Compound; Case; Functional; Remark; Mean H–Zr distance (defect H to 3 Zr neighbours) [Å]
m-ZrO2; V_{O}-H_{i}, C1-symmetric defect at the 3-fold O site, q = 0; PBEsol at r2SCAN's lattice; the H fills the vacancy; 2.148